Simulation summary

We ran r2SCAN+rVV10 on the (100) surface plane of sulvanite-type copper niobium selenide (remark: may be polar) and found that its E_surf is 0.78 J m⁻². We ran r2SCAN on the (331) surface plane of lead zirconate titanate 50/50 in Fm3̄m, No. 225 and found that its E_surf is 1.05 J m⁻². When the (001) surface plane of Pr₂InN in Cmcm, No. 63 is calculated with r2SCAN, the E_surf is 0.86 J m⁻². When the (001) surface plane of NbNi₂Al₅ in I4/mmm, No. 139 (spin-restricted) is calculated with r2SCAN+rVV10, the E_surf is 2.20 J m⁻². We ran r2SCAN on the (100) surface of MgZn2BeO4 in Pmn21 and found that its E_surf is 1.28 J m⁻². We ran r2SCAN on the (101) surface plane of CrCoSi in Pnma, No. 62 and found that its E_surf is 2.32 J m⁻². We ran r2SCAN+rVV10 on the (103) surface plane of Ni₄Pd₅ in Immm, No. 71 and found that its E_surf is 1.93 J m⁻². When the (001) surface of Ba2CuO2I in P21/m is calculated with r2SCAN, the E_surf is 0.32 J m⁻². We ran r2SCAN+rVV10 on the (100) surface plane of AgCdInS₃ in Cm, No. 8 (remark: may be polar) and found that its E_surf is 0.66 J m⁻². When the (10-11) surface of Mn7F16 in R-3 is calculated with r2SCAN, the E_surf is 0.51 J m⁻². When the (011) surface plane of silver metasilicate in P2₁2₁2₁, No. 19 is calculated with r2SCAN, the E_surf is 0.69 J m⁻². We ran r2SCAN on the (10-11) surface of Cs3AuO in P63/mmc and found that its E_surf is 0.18 J m⁻².